Q: What does PBEsol at r2SCAN's lattice give for a P-on-Si substitution adjacent to a vanadium-on-Si substitution in 4H-SiC (4H polytype, charge 0, C1 symmetry)?
A: The ⟨d(P–C)⟩ over 3 C neighbors of the defect P is 1.806 Å.